## CdZnSeTe in R3m, no. 160, (0001) in-plane biaxial strain of +1.6%
PET-MAD-S 1.6 (machine-learned potential) results
lowest zone-center optical phonon frequency (negative if imaginary): 40.35 cm⁻¹

## Ba2AlAsSe6 in P4/mmm, no. 123
PET-OMat-S (machine-learned potential) results
lowest zone-center optical phonon frequency (negative if imaginary): -183.5 cm⁻¹

## Y3Si2F in P-4m2, no. 115
PET-MAD-S 1.6 (machine-learned potential) results
lowest zone-center optical phonon frequency (negative if imaginary): 86.70 cm⁻¹

## cubic diamond (C), +3% (001) biaxial strain, out-of-plane dimension fixed
r²SCAN+D3(BJ)-ATM results
lowest zone-center optical phonon frequency (negative if imaginary): 1244 cm⁻¹
mean clamped-ion dielectric constant: 5.890
isotropically averaged refractive index n(λ → ∞): 2.427
linear birefringence (e-ray index minus o-ray index): -0.070
expt.: unstrained C (diamond, Fd-3m): electronic permittivity 5.5 (300 K), refractive index 2.417 (visible light); unstrained C (graphite, P63/mmc): size of the birefringence 0.5 (single crystal)

## BaSi2 in P4132, on the lattice of SrSi2
PBE results
lowest zone-center optical phonon frequency (negative if imaginary): 63.55 cm⁻¹

## PbCdI4 in P4/mmm, no. 123
LDA results
lowest zone-center optical phonon frequency (negative if imaginary): -75.96 cm⁻¹

## hcp Ag, (10-10) in-plane biaxial strain of -1.2%
PET-OMat-S (machine-learned potential) results
lowest zone-center optical phonon frequency (negative if imaginary): 58.79 cm⁻¹

## HfSnO4 in Cmmm, no. 65, ε = +3% along [100], all other strain components zero
PBE results
lowest zone-center optical phonon frequency (negative if imaginary): 109.9 cm⁻¹
mean clamped-ion dielectric constant: 4.616